| formula | symmetry | method | result | observed |
|---|---|---|---|---|
| MnCo2AuN | P4/mmm | r2SCAN | min. optical phonon freq. at Γ (imag. as negative) 138.0 1/cm | - |
| Br2 Cl4 Ga1 Ge1 Rb1 | C2, no. 5 | SCAN+rVV10 | harmonic mean of the directional hole effective masses 3.045 m_e | - |
| Zr4CP3 | Pm-3m | PBEsol | mean density of states in a window of roughly ±0.4 eV centred on E<sub>F</sub> 0.392 states/eV per atom; G<sub>H</sub> 101.7 GPa; isotropic Young's modulus in the Voigt–Reuss–Hill (VRH) scheme 252.1 GPa; highest phonon frequency at q = 0 for the cell used in the calculation 394.8 1/cm; Poisson's ratio (Voigt–Reuss–Hill average) 0.240; isotropic aggregate V<sub>P</sub> 7.138 km/s | - |
| C1 N2 Nb1 Zr2 | I4mm, no. 107 | PET-OMAD-S (machine-learned potential) | min. optical phonon freq. at Γ (imag. as negative) 154.7 1/cm | - |
| Bi1 Nb1 O4 | C2, no. 5 | DD-r²SCANH | computed energy gap 4.38 eV | Bi1 Nb1 O4 (phase not stated): band gap 2.6 eV |
| Al4 As1 P2 Sb1 | Pmm2, no. 25 | PET-OMAD-S+D3(BJ) (machine-learned potential) | volume per atom 22.3 Å^3/atom | - |
| Ag1 In3 P2 Te2 | P-4m2, no. 115 | GAM | bulk modulus B<sub>0</sub> 39 GPa | - |
| CsLuS2 | P63/mmc | HSE06 | computed energy gap 3.09 eV | - |
| C2 Hf1 Nb1 Ta1 | C2, no. 5 | PBEsol | volume per atom 13.5 Å^3/atom | - |
| In1 N7 Sc6 | R-3, no. 148 | PBEsol | effective mass of electrons 0.36 m_e | - |
| Ag2 S2 Sr1 | P-3m1, no. 164 | r2SCAN | computed minimum direct band gap 1.236 eV | - |
| La2Cu4Zn3Hg | C222 | PET-OMat-S (machine-learned potential) | bulk modulus B<sub>0</sub> 73 GPa | - |